Computed values

Within r2SCAN ΔSCF on r2SCAN+rVV10 geometries, a surface Hf atom (bonded to 5 O, and to O of the adsorbate; 2.4 Å below the adsorbate-free surface's top heavy atom) beside reacted HCHO (turned into CH3O2 (with OH from the slab, on Hf)) on HfO2 (amorphous, 6.7 surface OH per nm²) (adsorbed at a surface density of 0.84 × 10¹⁴ per cm²) (remark: its lab check passed, but had no case like this; one small patch, and a learned potential made the glass; other products may be lower; less sure for a transition metal in a compound) is found to have a core-level Hf 4f7/2 binding-energy shift (relative to the substrate's own line) of 0.37 eV, an initial-state part of the Hf 4f7/2 shift (relative to the substrate's own line) of 0.15 eV and a final-state (screening) part of the Hf 4f7/2 shift (relative to the substrate's own line) of 0.22 eV.